monoclinic As2 La4 S1 Sn1 (P2/m, No. 10) | r2SCAN+rVV10 | 46 component of the elastic stiffness tensor in Voigt notation: 18.6 GPa
monoclinic Bi1 I6 Li3 (C2, No. 5) | r2SCAN shifted to the HSE06 gap + SOC | theoretical optical absorption onset relative to Eg: 0.09 eV | direct absorption edge (α = 10 μm⁻¹): 2.51 eV | direct absorption coefficient at 589 nm: 0.00 per μm | ideal solar cell efficiency for a 0.5 μm thick absorber with direct absorption only: 12.4 %
Na2CdPuSe4 (P2/m) | r2SCAN+rVV10 | avg. Bader vol. (Na): 9.5 Å³ | avg. Bader vol. (Cd): 18.0 Å³ | avg. Bader vol. (Pu): 19.9 Å³ | avg. Bader vol. (Se): 35.2 Å³
orthorhombic Ag1 Mg8 Zn2 (Immm, No. 71) | r²SCAN | average QTAIM charge of Mg: 1.36 e | average QTAIM charge of Ag: -4.09 e | average QTAIM charge of Zn: -3.39 e
orthorhombic ordered LaIn1.5Al0.5 (Fmmm, No. 69) | r²SCAN | spectral width of the indefinite-permittivity range: 0.00 eV | mean imaginary part of the interband dielectric function from 800 to 2500 nm: 26
Rb2NaPuO4 (P2/m) | HSE | theoretical electronic band gap: 3.06 eV
RbVCl3 (P63/mmc) | r2SCAN + SOC | local orbital moment on V for spin quantisation along the c axis: -0.023 μB | μ_orb of V (spins ∥ a): -0.021 μB
Cs2NaAsO4 (P21/m) | r²SCAN | number of electrons in occupied 5p states per Cs atom: 5.9 | occupied Cs 5p band center relative to the valence band maximum: -6.68 eV | number of electrons in occupied 4s states per As atom: 0.5 | occupied As 4s band center relative to the valence band maximum: -7.32 eV | number of electrons in occupied 4p states per As atom: 1.2 | occupied As 4p band center relative to the valence band maximum: -3.67 eV
triclinic Ho3 Nb1 O7 (P-1, No. 2) | r²SCAN | valence-band separation Ev1 − Ev2: 0.00 eV
monoclinic I12 Mg1 Mn5 (C2/m, No. 12) | r2SCAN+U+rVV10 | theoretical electronic band gap: 2.83 eV
Pd9PtGa2 (P4/mmm) | r²SCAN | Drude plasma energy ħΩ_p: 3.58 eV | Fermi velocity vF (rms): 2.88 ×10⁵ m/s | λ × ρ0: 12.8 ×10⁻¹⁶ Ω m² | minimum plasma frequency: 3.09 eV | largest principal plasma frequency: 3.80 eV | resistivity scaling figure of merit ρλ for the best axis: 11.5 ×10⁻¹⁶ Ω m²
triclinic Co4 Ir1 Ni7 (P-1, No. 2) | r²SCAN | 24 component of the elastic stiffness tensor in Voigt notation: -3.7 GPa | 25 component of the elastic stiffness tensor in Voigt notation: 45.0 GPa | 26 component of the elastic stiffness tensor in Voigt notation: 0.0 GPa | 34 component of the elastic stiffness tensor in Voigt notation: 2.7 GPa | 35 component of the elastic stiffness tensor in Voigt notation: 11.5 GPa | 36 component of the elastic stiffness tensor in Voigt notation: 4.6 GPa
CaAg2Bi2 (Cmcm) | r2SCAN+rVV10 | bulk modulus B: 49 GPa
monoclinic Ir1 Sn2 Sr1 (P2_1/m, No. 11) | r²SCAN | resistivity × MFP, worst axis: 27.2 ×10⁻¹⁶ Ω m²
LiLa2FeO6 (R-3) | r2SCAN+U | principal component of the electric field gradient at the lithium site: 0.029 ×10²¹ V/m² | Li quadrupolar asymmetry parameter ηQ: 0.01 | magnitude of CQ(Li): 0.028 MHz | frequency of the uppermost Li NQR line: 0.014 MHz | principal component of the electric field gradient at the lanthanum site: 4.33 ×10²¹ V/m² | La quadrupolar asymmetry parameter ηQ: 0.01
Cu2GeSiTe4 (Fmm2) | r2SCAN+rVV10 | K/G: 2.50 | speed of longitudinal sound waves: 3.47 km/s | transverse acoustic velocity: 1.77 km/s | vm: 1.99 km/s | θD: 197 K | amorphous limit of the lattice thermal conductivity: 0.43 W/m·K